{"compound": "alpha-cristobalite SiO2 (101) surface carrying 4.9 × 10¹⁴ single silanols/cm²", "system": "band of the antisymmetric C-H stretch of CH3 bonded to C (4 modes per cell) at the reacting site after the step O-SiMe3* + SiH2(NEt2)2 → O-SiH2(NEt2)* + SiMe3(NEt2) (earlier: SiMe3(NMe2) binds at O-H and loses NMe2 as HNMe2), in-plane cell area of 1.6 nm²", "method": "r2SCAN+rVV10", "remark": "the product may have lower forms", "mean internuclear distance r of the bonds taking part in the stretch [angstrom]": 1.093, "bond-projected interatomic force constant in Cartesian coordinates [eV/Å²]": 29.9}
{"compound": "W at the coincidence interface of Cu(111) with Ti-terminated TiN(111)", "system": "one solute atom per 0.66 nm², matched at 4:3 surface cells, rotated by 30°, TiN strained by -2.4% and -2.4%", "method": "DFT (PBEsol)", "remark": "the same calculation in r2SCAN missed its lab check; an idealized interface, with no sites tried inside the TiN; the conductor would break within itself first", "Rice-Wang change in work of separation per solute atom, solute on the Cu fracture surface (negative if embrittling) [eV]": 0.87}
{"compound": "HfZrO4", "space_group": "Pc", "system": "Ga on Hf's site next to Ga on Hf's site, polar orthorhombic phase, Hf and Zr in alternate (001) planes, charge -1, spin 1/2, about C1 symmetry, nucleus: Hf with 7 O at 2.04 to 2.31 Å, 3.6 Å from the atom with the most spin", "method": "PBEsol on HSE06 geometries", "remark": "this charge is never the stable one; the isotropic part lacks core polarization", "A_iso(¹⁷⁷Hf) [MHz]": -9.16, "axial part (A∥ − A_iso)/2 of the ¹⁷⁷Hf hyperfine tensor [MHz]": 0.59}
{"compound": "a-InGaO (In:Ga = 2:1)", "system": "O atom (bonded to 2 In and 2 Ga; 2.40 Å from the defect) at an O vacancy holding one H (charge -1; as H on metal; the missing O was bonded to 1 In and 2 Ga; nearest metals Ga at 1.8 Å, Ga at 2.0 Å, In at 2.4 Å, Ga at 2.8 Å and In at 3.1 Å)", "method": "DFT (r2SCAN)", "remark": "such values missed their lab check; a learned potential made the glass; it may ionize in a larger cell; metals trap two of the electrons, and in HSE06 such forms are almost never as stable as charge +1", "¹⁷O quadrupole coupling C_Q (eQV_zz/h) [MHz]": 1.63, "ηQ": 0.62}